DFT results

Compound	Symmetry	Theory	Result
SrGaO(BO3)	Pbam	r²SCAN	nearest neighbours (B–O) 1.36 Å; nearest neighbours (Ga–O) 1.81 Å; nearest neighbours (Sr–O) 2.47 Å
Y2SbH3	C2/m	r²SCAN	nearest neighbours (Y–H) 2.13 Å; nearest neighbours (H–H) 2.15 Å; nearest neighbours (Y–Sb) 3.10 Å
C12H14Br2N2O4Zn	P-1	r2SCAN+rVV10	nearest neighbours (H–C) 1.08 Å; nearest neighbours (C–O) 1.33 Å; nearest neighbours (N–O) 1.34 Å; nearest neighbours (Zn–O) 1.98 Å; nearest neighbours (Zn–Br) 2.34 Å
KTlGeTe3	P-1	r2SCAN+rVV10	nearest neighbours (Ge–Te) 2.55 Å; nearest neighbours (Tl–Te) 3.23 Å; nearest neighbours (K–Te) 3.53 Å
Ce3Au6Sn5	Pmmn	r²SCAN	nearest neighbours (Au–Sn) 2.67 Å; nearest neighbours (Au–Au) 2.89 Å; nearest neighbours (Ce–Au) 3.21 Å
YbMgSi	Pnma	r²SCAN	nearest neighbours (Mg–Si) 2.71 Å; nearest neighbours (Yb–Si) 3.02 Å
SrIrCl6	C2/m	r2SCAN+rVV10	nearest neighbours (Ir–Cl) 2.28 Å; nearest neighbours (Sr–Cl) 3.07 Å
CsHg2Cl5	P21/m	r2SCAN+rVV10	nearest neighbours (Hg–Cl) 2.33 Å; nearest neighbours (Cs–Cl) 3.50 Å
TlTiVF6	C2/c	r2SCAN+U	nearest neighbours (Ti–F) 1.98 Å; nearest neighbours (V–F) 2.08 Å; nearest neighbours (Tl–F) 2.78 Å
Sr2Rh3ZnSn4	P-4m2	r²SCAN	nearest neighbours (Rh–Sn) 2.63 Å; nearest neighbours (Zn–Sn) 2.69 Å; nearest neighbours (Sr–Sn) 3.47 Å
NaIrCl4	C2/m	r2SCAN+rVV10	nearest neighbours (Ir–Cl) 2.36 Å; nearest neighbours (Na–Cl) 2.71 Å
K2NaCeF8	I-4m2	r²SCAN	nearest neighbours (Ce–F) 2.27 Å; nearest neighbours (Na–F) 2.51 Å; nearest neighbours (K–F) 2.63 Å